[HSE06 momentum matrix elements and transition energies] GaN containing magnesium as an impurity: radiative electron capture coefficient = 2.33 10⁻¹³ cm³/s
[HSE06 momentum matrix elements and transition energies] beryllium–phosphorus complex in Al₈Ga₂₇In₁N₃₆: radiative electron capture coefficient = 0.745 10⁻¹³ cm³/s